copper beryllium titanium selenide (Cu2BeTiSe4) (space group P-42m, #111) by r2SCAN meta-GGA → ρ_calc 4.83 g cm⁻³, formation energy with respect to competing phases 15 meV per atom, cohesive energy (E_coh) 4.09 eV/atom